PBEsol ΔSCF on r²SCAN+rVV10 geometries run on hydroxylated (111)-oriented slab of bixbyite Y2O3 with 3.1 bridged OH groups per nm², surface O atom (bonded to H and 3 Y; donating an H bond to O; 0.6 Å below the adsorbate-free surface's top heavy atom) beside reacted EtOH (split into C2H5O (on Y) and H (on O)), at a coverage of 0.52/nm² (remark: its lab check passed, but had no case like this; other products may be lower) finished: O 1s binding energy (referenced to the vacuum level of the adsorbate-free surface, calibrated to one measured line) = 535.27 eV, binding energy offset of the oxygen 1s photoemission peak from the substrate's own peak = 2.12 eV
HISS + one-dimensional multiphonon theory with HSE06 coupling run on diamond-cubic Ge (Fd-3m), S on Ge's site next to interstitial F, net spin 1 μB at charge 0 and 0 μB at charge -1 (remark: one charge is never the lowest (negative U); it has rearranged away from the named sites; one vibration describes it poorly; such values missed their lab check badly, and real capture can be far faster) finished: direct NMP electron capture cross section, 300 K, charge state 0 = 1.7e-15 cm²